Computed values

* monoclinic HfO2 in P21/c, Ba on Hf's site next to Sn on Hf's site, charge -1, spin 1/2, about C1 symmetry, nucleus: Hf with 7 O at 1.98 to 2.34 Å, 2.23 Å from the atom with the most spin: r²SCAN on HSE06 geometries ∫(ρ↑ − ρ↓) dV over the atom's Voronoi cell -0.012 electrons
* 4H-SiC in P63mc, Be on Si's site next to P on C's site, 4H polytype, charge 0, spin 1/2, on the hexagonal site of Si and the quasi-cubic site of C, about C1 symmetry, nucleus: C with 1 Be at 1.85 Å and 3 Si at 1.86 to 1.88 Å, 2.91 Å from the atom with the most spin: r²SCAN on HSE06 geometries ∫(ρ↑ − ρ↓) dV over the atom's Voronoi cell 0.163 electrons